{"compound": "LaSrGe4", "space_group": "#119", "system": "neutral Sr-on-La antisite (SrLa), simulation box of 30 atoms", "method": "DFT (r2SCAN)", "near-Fermi-level density of states (DOS, window half-width ≈ 0.4 eV) [states/eV per atom]": 0.299}
{"compound": "Sn2ZnBeAs4", "space_group": "#82", "system": "(100) face, t_film = 14.3 Å", "method": "PBEsol+D3(BJ)", "computed energy band gap [eV]": 0.91}
{"compound": "Hg4CdTe5", "space_group": "#119", "method": "DFT (r2SCAN)", "volume per atom [A^3/atom]": 35.5}
{"compound": "ScMn2Al5", "space_group": "I4/mmm", "system": "neutral Sc vacancy, 32-atom cell", "method": "DFT (r2SCAN)", "average outward displacement of the defect's nearest neighbors [angstrom]": -0.061, "maximum change in position of a host atom [angstrom]": 0.140}